Simulation summary

LDA predicts that YScInAlO6 (R3) has a ΔE$_{mix}$ vs. R3 Sc$_2$InAlO$_6$ and R3 Y$_2$InAlO$_6$ of 20.06 meV/atom.